r²SCAN gives NbSb (space group Cmcm) a density of electronic states at ε_F of 0.44 per eV per atom. r²SCAN predicts that La2AgZn2 (space group C2/m) has a density of electronic states at ε_F of 0.68 per eV per atom. r²SCAN gives Ca5Zn (space group P4/mmm) a density of electronic states at ε_F of 1.14 per eV per atom. r²SCAN predicts that MnCo2ZnC (space group P4/mmm) has a density of electronic states at ε_F of 0.65 per eV per atom.